{"compound": "Co5Ge", "space_group": "Cmmm", "method": "SOGGA", "DOS near E_F (about ±0.4 eV) [states/eV per atom]": 1.291, "spin polarisation in the vicinity of the Fermi level [%]": -57.02, "largest local magnetic moment (spin contribution) [Bohr magnetons]": 1.467}
{"compound": "Pt2Tl2O7 pyrochlore", "system": "germanium at the thallium position, 1 in 8", "method": "PBEsol", "substitutional energy [eV]": -0.58}
{"compound": "In2Ni6C", "space_group": "P4/mmm", "system": "germanium at the carbon position, 1 in 4", "method": "r²SCAN", "substitutional energy [eV]": 0.71}
{"compound": "WGeSi", "space_group": "I4mm", "system": "neutral oxygen in an interstitial position, 36-atom cell, from the pure elements", "method": "OFR2", "remark": "doubtful: it includes the strain energy of another functional's geometry", "formation enthalpy [eV]": 1.35}
{"compound": "(100) GaZnNb surface", "space_group": "P4/nmm", "system": "5.5 Å film", "method": "PBEsol", "remark": "doubtful", "DOS near E_F (about ±0.2 eV) [states/eV per atom]": 0.691}
{"compound": "VBr2I", "space_group": "Cmcm", "system": "neutral bromine-site vacancy, 32-atom cell", "method": "HSE06+D3(BJ)", "DOS near E_F (about ±0.4 eV) [states/eV per atom]": 0.032, "spin polarisation in the vicinity of the Fermi level [%]": 98.79, "total magnetization of the cell [Bohr magnetons]": 17, "largest local magnetic moment (spin contribution) [Bohr magnetons]": 2.207}
{"compound": "TiMnPtAl", "space_group": "F-43m", "method": "PBEsol+DMFT", "max. long-lived d moment (PM state) [Bohr magnetons]": 0.139, "largest unscreened (instantaneous) d-shell local moment [Bohr magnetons]": 1.752}
{"compound": "Pb4SSe3", "space_group": "P4/mmm", "system": "As substituting for Se (site 2 of 2), 1 in 12", "method": "SevenNet-l3i5 (machine-learned potential)", "substitutional energy [eV]": 1.10}
{"compound": "(11-20) Cu2AgNi surface", "space_group": "R-3m", "system": "3.9 Å film", "method": "LDA", "vacuum work function [eV]": 4.50}
{"compound": "TiNb2Mo5", "space_group": "I4/mmm", "method": "LDA", "DOS near E_F (about ±0.4 eV) [states/eV per atom]": 0.789}
{"compound": "Ga3Ag4MgSr2", "space_group": "P-4m2", "system": "neutral magnesium on the gallium site (5-fold site), 30-atom cell, from the pure elements", "method": "HSE06", "remark": "doubtful: it includes the strain energy of another functional's geometry", "formation enthalpy [eV]": 0.47}
{"compound": "CaSr2P4", "space_group": "Cc", "system": "neutral calcium interstitial, 28-atom cell, from the pure elements", "method": "PBEsol", "formation enthalpy [eV]": 1.70}
{"compound": "MoSc3N4", "space_group": "P2/c", "method": "PBEsol", "formation energy from the elements [eV atom⁻¹]": -1.73}
{"compound": "Cd4SeSTe2", "space_group": "I-4", "method": "HSE06", "volume per atom [A^3/atom]": 31.0}
{"compound": "W2Mo2Co", "space_group": "Cm", "system": "(010) surface, 7.8 Å film", "method": "r²SCAN", "surface formation energy [J/m²]": 3.36}
{"compound": "CdMg3Zn2O6", "space_group": "Cm", "method": "LDA", "computed band gap [eV]": 1.51}